Within hybrid DFT (HSE06), the (101) surface of Fe5Ir (P4/mmm) (10.7 Å film) is found to have a density of electronic states g(E) within roughly 0.2 eV on either side of the Fermi level of 0.360 states/eV per atom, a spin polarization ratio near the Fermi energy of -29.02 % and a max. atomic spin moment ms of 3.400 μB.

Within PBEsol+DMFT, Ca incorporated on the Ga sublattice (Ca(Ga)) in B2 CoGa (x_Ca = 12.5%) is found to have a largest long-lived d-shell local moment in the paramagnetic state of 0.154 μB and an instantaneous d-shell moment (maximum over sites) of 1.369 μB.

The (101) surface of SrFe2P2 (I4/mmm) (film thickness 10.7 Å) was studied in MACE-MPA-0 (machine-learned potential), where its surface energy per unit area equals 1.5 J m⁻².

Within PET-OMat-S (machine-learned potential), Mg substituting for In (3-fold site) in In3Se4 (R-3m) (1 in 12) (remark: doubtful: it includes the strain energy of another functional's geometry) is found to have a substitution energy of -1.2 eV.

CsRb2Mg12As9 (Cmmm) was studied in SevenNet-0 (machine-learned potential), where its bulk modulus B equals 23 GPa.

Within DFT (r2SCAN), the (100) surface of MgZn2S3 (Cmc21) (film thickness 5.8 Å) is found to have an ionization potential (IP) of 6.8 eV.

Within N12, Mo incorporated on the Cd sublattice (Mo(Cd)) in stannite Cu2CdSnTe4 (1-in-4 replacement) (remark: doubtful: the moment doesn't fit the electron count, so bands are partly filled on this k-mesh) is found to have a net spin magnetisation per cell of 1.119 μB and a max. atomic spin moment ms of 0.784 μB.

The (100) surface of BaMn2Ge2 (I4/mmm) (film thickness 4.0 Å) was studied in PBEsol+SOC, where its density of electronic states g(E) within roughly 0.2 eV on either side of the Fermi level equals 0.587 states/eV per atom, its max. atomic spin moment ms equals 3.122 μB and its largest absolute orbital contribution to an atom's magnetic moment equals 0.018 μB.

The (110) surface of TiCu2Ga (Fm-3m) (film thickness 4.2 Å) was studied in DFT (LDA), where its density of electronic states g(E) within roughly 0.2 eV on either side of the Fermi level equals 0.888 states/eV per atom.

Within DFT-PBEsol, Mn incorporated on the Ti sublattice (Mn(Ti)) in L12 TiPd3 (Pm-3m) (1-in-8 replacement) is found to have a substitution energy of 1.4 eV.

Within DFT (r2SCAN), V2Sn3Se10 (C2/m) is found to have a density of electronic states g(E) within roughly 0.4 eV on either side of the Fermi level of 0.392 states/eV per atom, a spin polarization ratio near the Fermi energy of 60.80 % and a max. atomic spin moment ms of 1.372 μB.

Neutral antisite S on the Sb sublattice (S(Sb)) (site 3 of 3) in SbS (P-3m1) (supercell of 36 atoms) was studied in hybrid DFT (HSE06) (remark: doubtful), where its net spin magnetisation per cell equals 0.008 μB and its max. atomic spin moment ms equals 0.001 μB.

Within optB88-vdW, a neutral Ir interstitial in HfIrGe (Pnma) (24-atom cell) is found to have a density of electronic states g(E) within roughly 0.4 eV on either side of the Fermi level of 0.408 states/eV per atom.

Within r2SCAN+rVV10, SrRhCoSn2 (P4/nmm) is found to have a density of electronic states g(E) within roughly 0.4 eV on either side of the Fermi level of 0.696 states/eV per atom.

Within hybrid DFT (HSE06), a neutral vacant Sr site (Vac(Sr)) in Sr2MgIr4Sb3 (P-4m2) (30 atoms per supercell, pure elements as reference) (remark: doubtful: it includes the strain energy of another functional's geometry) is found to have a defect formation energy of 3.4 eV.

The (110) surface of RuRhAlSi (F-43m) (6.2 Å film) was studied in HSE12s, where its theoretical energy gap equals 0.0 eV.